DFT results

O8 S2 Te1 (C2/m); r2SCAN+rVV10; linear pressure coefficient of E$_{g}$: -56.9 meV/GPa; calculated band gap volume deformation potential: 0.95 eV; calculated volume deformation potential of the minimum direct band gap: 0.20 eV; B: 16.8 GPa
Fe4 Ni15 Sn1 (P4/mmm); DFT-r2SCAN; number of electrons in occupied 3d states per Fe atom: 6.6; band center ε_3d − E$_{F}$ of occupied Fe states: -3.82 eV; number of electrons in occupied 3d states per Ni atom: 8.8; band center ε_3d − E$_{F}$ of occupied Ni states: -2.38 eV; number of electrons in occupied 5s states per Sn atom: 1.5; band center ε_5s − E$_{F}$ of occupied Sn states: -8.82 eV
RuBr2Cl2 (Cmmm); r2SCAN+rVV10; effective mass of electrons along the crystallographic a axis: 1.5 mₑ; c-axis electron effective mass: 2.1 mₑ; electron effective mass along [010]: 4.5 mₑ
Al1 Ba1 Pd2 (Pmmn); DFT-r2SCAN; hyperbolic window width: 0.00 eV; mean ε2 over 800–2500 nm (interband only, no Drude term): 26
Cl6 K1 Os1 (R$\bar{3}$); r2SCAN+rVV10; density-of-states mass of conduction electrons: 9.3 mₑ; effective conduction band density of states (300 K): 7.1e+20 cm^-3; energy separation to the next conduction band of the same spin: 0.00 eV; hole effective mass m$_{p}$*: 2.4 mₑ; density of states effective mass of holes: 7.2 mₑ; N$_{v}$ at 300 K: 4.8e+20 cm^-3
Cu1 Hf1 In1 S3 (Cmcm); DFT-r2SCAN; density-of-states mass of conduction electrons: 1.1 mₑ; effective conduction band density of states (300 K): 2.8e+19 cm^-3; E$_{CB2}$ − E$_{CB1}$: 0.05 eV; hole effective mass m$_{p}$*: 0.63 mₑ; density of states effective mass of holes: 1.1 mₑ; N$_{v}$ at 300 K: 2.9e+19 cm^-3
Nb1 Ni5 Sn5 Ti4 (R3m); DFT-r2SCAN; NN Ti–Ni separation: 2.53 Å; NN Ni–Sn separation: 2.54 Å; NN Nb–Ni separation: 2.56 Å
Cu2 Ni3 Sc4 (C2/m); DFT-r2SCAN; hyperbolic window width: 0.00 eV; mean ε2 over 800–2500 nm (interband only, no Drude term): 33